monoclinic Sr₂Ca₄TeSe₄S [C2, No. 5] by GGA-PBEsol → average volume per atom 27.2 Å3/atom
monoclinic NbW₂S₄Te₂ [Cm, No. 8], at 3 gigapascals by r²SCAN+rVV10 → average volume per atom 19.8 Å3/atom